First-principles data

Formula; System; Theory; Remark; Thermochemical threshold energy at 0 K [eV]
gas-phase dissociative ionization e⁻ + CoF(iPr-amd) → CoF⁺ + iPr-amd + 2 e⁻; iPr-amd: N,N'-diisopropylacetamidinato; PBE0-D3(BJ)//ωB97X-D3(BJ); not checked against measurements; 12.67